First-principles data

zinc-blende Si0.5Ge0.5(110) slab, 9.8 Å film, hydrogen-capped by PBEsol -> distance between the slab's top and bottom atomic planes, not counting H 7.798 Å, shortest distance between non-H atoms 2.389 Å
diamond cubic Si in Fd-3m, (111) surface, 12.6 Å film, hydrogen-capped by PBEsol -> distance between the slab's top and bottom atomic planes, not counting H 10.14 Å, shortest distance between non-H atoms 2.346 Å